First-principles data

Formula & System & Functional & Remark & Work function of the uncoated surface [eV] \\
\hline
pristine (111) facet of Al & ordered monolayer of the phosphonic acid C6H2F5O3P (R-PO(OH)2 → RPO3H* + ½ H2, R = pentafluorophenyl), 3.63 molecules/nm², 2 per cell & r2SCAN+rVV10 on rev-vdW-DF2 geometries & not checked against measurements & 4.16 \\
pristine (111) facet of Ir & ordered monolayer of the alkyne C6H10 (R-C≡CH → RCC* + ½ H2, R = butyl), 4.49 molecules/nm², 2 per cell & rev-vdW-DF2 & not checked against measurements & 5.79 \\